According to PET-OMat-S (machine-learned potential), silver tetrabromomercurate (I-4, #82) has a formation energy per atom of -0.53 eV/atom.
According to PET-MAD-S 1.6 (machine-learned potential), Y3Cu3PdGa4 (Imm2, #44) has a formation energy per atom of -0.61 eV/atom.
At the MACE-MPA-0 (machine-learned potential) level, CaGa2P2O7 (R32, #155) shows a formation energy per atom of -2.15 eV/atom.
At the OFR2 level, La5AuSn2 (Pbam, #55) (remark: doubtful: it includes the strain energy of another functional's geometry) shows a formation energy per atom of -0.75 eV/atom.
At the PET-OMat-S (machine-learned potential) level, Ti5VGa6 (Immm, #71) shows a formation energy per atom of -0.43 eV/atom.
According to OFR2, CaVCrB6 (Imm2, #44) has a formation energy per atom of -0.52 eV/atom.
At the PET-OMat-S (machine-learned potential) level, Hf2Co2In (P4/mbm, #127) shows a formation energy per atom of -0.37 eV/atom.
According to DFT-PBEsol, Hf3Zr5Au8In4 (Amm2, #38) has a formation energy per atom of -0.56 eV/atom.